{"compound": "SiHMe3 adsorbed on fluorinated bixbyite In2O3(111), with 3.4 bridging F per nm²", "system": "coverage 0.56 per nm², reacted: split into SiC3H9 (on O) and H (on O), 1 Si-H bond opened", "method": "r²SCAN+rVV10", "remark": "not checked against measurements; electrons probably enter the slab's conduction band, so it's sensitive to the cell and method; other products may be lower", "reactive adsorption energy from the gas (negative if exothermic) [eV]": -1.60}
{"compound": "bilayer of MoSSe (S-Mo-Se from the bottom) on MoSSe (Se-Mo-S from the bottom) midway between AbA BcB and AbA CaC stacking", "system": "compressed along the stacking direction at 4 GPa, stacking written bottom first, anions in caps", "method": "r²SCAN+rVV10", "remark": "not checked against measurements", "energy (enthalpy) relative to AbA BcB stacking [meV per unit cell]": 38.12, "interlayer spacing between the facing atomic planes [Å]": 2.828}